1. B4 MgS: GGA-PBEsol highest zone-center phonon frequency of the computed cell 346.9 1/cm